{"compound": "trigonal aluminium metaborate", "space_group": "P-31m, trigonal", "method": "AFQMC on the volume (with the RPA's size correction and r2SCAN+rVV10's curve)", "volume by AFQMC [Å³ per atom]": 7.65}